| crystal | symmetry | case | functional | remark | result |
|---|---|---|---|---|---|
| AgAlZrTe4 | I-4 | - | MACE-MPA-0 (machine-learned potential) | - | average volume per atom 37.3 Å³/atom |
| ZnLuAlSe4 | I-4 | at 1 GPa | HSEsol | - | photon energy at which the absorption coefficient reaches 10 μm⁻¹ 3.581 eV; R(589 nm) 24.79 %; n(589 nm) 2.983; extinction coefficient k at 589 nm 0.000; n(193 nm) 2.254; extinction coefficient k at 193 nm 2.256 |
| HfMo2Se2Te4 | P3m1 | - | LDA | doubtful: it includes the strain energy of another functional's geometry | enthalpy of formation -0.52 eV atom⁻¹ |
| OsSbP | Pmn21 | - | r2SCAN | - | bulk modulus K 174 GPa |
| Cr2Pd3Pt3 | Fmmm | no spin | N12 | - | calculated energy gap 0.00 eV |
| CaAl2Sb | P4/mmm | on the lattice of CaIn2Sb | r2SCAN+SOC | - | DOS within ~0.2 eV of EF 0.444 states/eV per atom |
| Sc5Co4Pb | P4/mmm | - | LDA | - | bulk modulus K 106 GPa |
| Cd6S2SeTe3 | Cm | -1% biaxial strain in the (001) plane | r2SCAN | - | average electron effective mass 0.10 m_e |